[the Bethe-Salpeter equation (on r²SCAN's bands, from HSE06's gap)] monoclinic Ge2NbOF7 (space group Pc), gap: HSE06: photon energy of the first bright exciton (counted from HSE06's gap) = 3.29 eV
[the Bethe-Salpeter equation (on r²SCAN's bands, from HSE06's gap)] orthorhombic Te2SO7 (space group Pmn2_1), gap: HSE06: photon energy of the first bright exciton (counted from HSE06's gap) = 4.32 eV
[the Bethe-Salpeter equation (on r²SCAN's bands, from HSE06's gap)] La4O5Te (space group I-4), gap: HSE06: photon energy of the first bright exciton (counted from HSE06's gap) = 2.71 eV